First-principles data

Calculations on RbCdPO4 (P21/m, monoclinic) with r2SCAN shifted to the HSE06 gap yield a n∞ of 1.64, a high-frequency dielectric constant of 2.69, a 589 nm refractive index of 1.66, an optical anisotropy Δn in the long-wavelength limit of 0.036, an optical anisotropy Δn (589 nm) of 0.038 and an Abbe number of 60. Calculations on K2UBr5 (Pnma, orthorhombic) with r2SCAN+U yield an elastic stiffness C11 of 26.4 GPa, an elastic stiffness C12 of 12.4 GPa, an elastic stiffness C13 of 8.7 GPa, an elastic stiffness C22 of 39.3 GPa, an elastic stiffness C23 of 14.5 GPa and an elastic stiffness C33 of 28.5 GPa.